Calculations on Cu2Mg(PO4)2 in C2 with r2SCAN+U yield a mean Bader basin volume (Cu) of 10.3 Å³, a mean Bader basin volume (Mg) of 5.1 Å³, a mean Bader basin volume (P) of 2.7 Å³ and a mean Bader basin volume (O) of 13.9 Å³. Calculations on MnRh4Ir in Cmmm with r2SCAN yield an elastic constant (C44) of 177 GPa, an elastic constant (C55) of 186 GPa and an elastic constant (C66) of 178 GPa.